First-principles data

- Sn2SbTe2Se (Pm): DFT-HSE06 (remark: doubtful: it includes the strain energy of another functional's geometry) E_f -0.2 eV per atom